Within r²SCAN, Te (tellurium) (No. 221) is found to have a density of states within about 0.2 eV of the Fermi energy of 0.539 states/eV per atom and a mean carrier speed at the Fermi energy of 16.35 10⁵ m/s.
Hf8Cr (No. 139) was studied in PET-OMat-S (machine-learned potential) (remark: without LO-TO splitting), where its ω_max(Γ) equals 180 cm-1.
Within HSE06, ordered SnAs0.75P0.25 (No. 221) (remark: doubtful) is found to have a density of states within about 0.2 eV of the Fermi energy of 0.234 states/eV per atom.
Ba2CuInO3S (No. 129) (under +4.5% shear between [110] and [001]) was studied in r²SCAN, where its median energy of optical transitions equals 6.769 eV and its shear stress τ equals 2.041 GPa.
Within HSE06, AuPbSb (F-43m) (on the lattice of AuSnSb) is found to have a density of states within about 0.2 eV of the Fermi energy of 0.180 states/eV per atom and a mean carrier speed at the Fermi energy of 8.146 10⁵ m/s.
Ti2ZnGa (No. 123) was studied in PET-OMat-S (machine-learned potential) (remark: without LO-TO splitting), where its ω_max(Γ) equals 304 cm-1.
Within RPA@r²SCAN, NTe (No. 63) (P21/c before relaxation) is found to have an enthalpy of formation of 1.00 eV per atom.
Within PBEsol, NbWC2 (Pmm2) (+1% uniaxial strain along [100]) is found to have a density of states within about 0.4 eV of the Fermi energy of 0.525 states/eV per atom, an energy relative to the unstrained structure of 2.344 meV per atom and a uniaxial stress (tension positive) of 7.507 GPa.